Simulation summary

Within DFT (r2SCAN), the S-doped bcc Mo Σ75 (3 -4 0)/(2 -11 10) 52.2° asymmetric GB (energetically lowest configuration sampled, 1.34 solute atoms per square nanometre) is found to have a shortest S-Mo distance of 2.32 Å, a mean Bader charge of the S solute atoms of -1.23 e and a mean Voronoi volume of the S solute atoms of 13.3 Å³.